monoclinic wolframite-type CuO4W in P2/c, No. 13
functional: DFT (r2SCAN)
nearest neighbours (W–O): 1.78 Å
nearest neighbours (Cu–O): 1.96 Å

wurtz-kesterite Li2Se4SnZn, V_Se center, 2a site at (0.87, 0.35, 0.75)
functional: r2SCAN with HSE06 band edges
remark: further charges may be stable
emission width at 300 K (electron capture at charge +1): 0.47 eV

As2CaO6 in P-31m, No. 162, Si_As center
functional: r2SCAN with HSE06 band edges
remark: further charges may be stable
unpaired electrons (charge 0): 1
unpaired electrons (charge -1): 0.00

(001)-oriented O7SrV3 surface in Pmmn, No. 59, Sr-terminated, with 2 O, O and 2 V beneath
functional: r2SCAN+U
filled surface states above valence top: 0.18 eV
empty surface states below conduction bottom: 0.65 eV
tensile surface stress averaged over directions: -0.1 N/m

SrAg2Al3 in P6/mmm, (10-10) surface, ending in SrAl over Ag
functional: DFT (r2SCAN)
work function: 3.06 eV

Ag2MgSiTe4 in I-42m, No. 121, substitutional vanadium impurity at the Mg site
functional: r2SCAN+rVV10 with HSE06 band edges
remark: further charges may be stable
zero phonon line (electron capture at charge +1): 1.01 eV
relaxation energy (electron capture at charge +1): 0.24 eV
mean phonon energy (electron capture at charge +1): 19 meV
lower bound on the Huang Rhys factor (electron capture at charge +1): 12.1
classical barrier to nonradiative capture (electron capture at charge +1): 0.64 eV
emission peak if radiative (electron capture at charge +1): 0.78 eV

(0001)-oriented Bi2Mg2Sr surface in P-3m1, No. 164, Mg-terminated, with Bi beneath, from the bulk band edges
functional: hybrid DFT (HSE06)
ionization potential: 3.94 eV

AgGaTe0.5S1.5 in I-42d, No. 122, random mixed crystal
functional: hybrid DFT (HSE06)
computed band gap with spin-orbit coupling: 1.43 eV

AlSnSbO6 in P-31c, Al on Sn's site, in the growth that favours it most
functional: r2SCAN with HSE06 band edges
remark: further charges may be stable
formation energy with Fermi level in mid gap: 2.03 eV

HfO4Si, Cu diffusing interstitially, zircon-type, +2 charge state, unpaired electrons: 1
functional: DFT (r2SCAN)
remark: this method missed its lab check
migration barrier (along [0 0 1]): 0.33 eV

h-BN, Si_N center
functional: DD-RSH-CAM
zero phonon line (electron capture at charge 0): 3.08 eV
relaxation energy (electron capture at charge 0): 0.67 eV
emission peak if radiative (electron capture at charge 0): 2.41 eV
emission width at 300 K (electron capture at charge 0): 0.62 eV

Sb8Te3 in R-3m, (01-12) surface, ending in Sb over Te and Sb and, on the other side, ending in Te over Sb
functional: r2SCAN+rVV10
mean surface energy: 0.51 J/m²
mean tensile surface stress averaged over directions: 0.8 N/m